Simulation summary

| Formula | Case | Theory | Remark | CBM depth below vacuum [eV] |
|---|---|---|---|---|
| PtSSe | ultrathin sheet, bilayer, parallel stacking, S over Pt | PBE+D3(BJ) | doubtful | 4.1 |